Computed values

cuprous iodide, isolated sheet, +3% in-plane uniaxial strain perpendicular to the shortest lattice vector, other dimensions fixed
functional: GFN1-xTB (tight binding)
total energy per atom referenced to zero strain: 3.240 meV atom⁻¹
2D uniaxial stress σ (positive in tension): 0.689 N/m

In5AlAs6 (Cm), -3% uniaxial strain along [100]
functional: r²SCAN
total energy per atom referenced to zero strain: 7.159 meV atom⁻¹
uniaxial normal stress (compression negative): -2.785 GPa

calcite-type aluminum orthoborate (No. 167), +3% (0001) biaxial strain
functional: r²SCAN
total energy per atom referenced to zero strain: 26.62 meV atom⁻¹
avg. in-plane stress (+ = tension): 17.09 GPa

Au4Pb2P3Sb (No. 8), uniaxial strain ∥ [100]: +1%
functional: PET-MAD-S 1.6 (machine-learned potential)
total energy per atom referenced to zero strain: 0.830 meV atom⁻¹
uniaxial normal stress (compression negative): 1.093 GPa

Rb2N2O3Se2S (No. 6), +1.6% (001) biaxial strain
functional: MACE-MPA-0+D3(BJ) (machine-learned potential)
total energy per atom referenced to zero strain: 0.935 meV atom⁻¹
avg. in-plane stress (+ = tension): 0.381 GPa

beryllium magnesium oxide Be3MgO4 (No. 121), -1.5% (100) biaxial strain
functional: r²SCAN
total energy per atom referenced to zero strain: 3.332 meV atom⁻¹
avg. in-plane stress (+ = tension): -4.580 GPa

strontium calcium titanium oxide Sr2CaTi3O9 (No. 65), uniaxial strain ∥ [010]: -1%
functional: LDA
total energy per atom referenced to zero strain: 1.143 meV atom⁻¹
uniaxial normal stress (compression negative): -2.984 GPa

ordered Sc0.75In0.25N (No. 12), +1.6% (100) biaxial strain
functional: SevenNet-l3i5+D3(BJ) (machine-learned potential)
total energy per atom referenced to zero strain: 7.276 meV atom⁻¹
avg. in-plane stress (+ = tension): 6.128 GPa

In3P2Sb (No. 156), +2% (0001) biaxial strain
functional: LDA
total energy per atom referenced to zero strain: 8.147 meV atom⁻¹
avg. in-plane stress (+ = tension): 2.274 GPa

KCu4As2 (R-3m), +3% biaxial strain in the (0001) plane
functional: PET-OMAD-S (machine-learned potential)
total energy per atom referenced to zero strain: 17.32 meV atom⁻¹
avg. in-plane stress (+ = tension): 5.042 GPa

BaSrZrSnO6 (No. 216), -1% (001) biaxial strain
functional: rigid-ion Morse (force field)
total energy per atom referenced to zero strain: 3.279 meV atom⁻¹
avg. in-plane stress (+ = tension): -3.797 GPa

ordered Mg0.5Zn0.5O (No. 115), strained +3.6% in shear between [110] and [001]
functional: PET-OMat-S (machine-learned potential)
total energy per atom referenced to zero strain: 3.480 meV atom⁻¹
τ_shear: 2.545 GPa

lithium metaborate (No. 14), uniaxial strain ∥ [001]: -2.25%
functional: GGA-PBEsol
total energy per atom referenced to zero strain: 0.978 meV atom⁻¹
uniaxial normal stress (compression negative): -0.943 GPa

titania (No. 227), +2.4% biaxial strain in (001), no Poisson relaxation
functional: GFN1-xTB (tight binding)
total energy per atom referenced to zero strain: 10.34 meV atom⁻¹
avg. in-plane stress (+ = tension): 3.092 GPa

indium gallium aluminum antimonide InGaAlSb3 (No. 44), +2% (100) biaxial strain
functional: vdW-DF-cx
total energy per atom referenced to zero strain: 7.268 meV atom⁻¹
avg. in-plane stress (+ = tension): 1.800 GPa

gallium aluminum arsenide Ga2AlAs3 (No. 44), +1.5% (001) biaxial strain
functional: GFN1-xTB (tight binding)
total energy per atom referenced to zero strain: 2.544 meV atom⁻¹
avg. in-plane stress (+ = tension): 1.118 GPa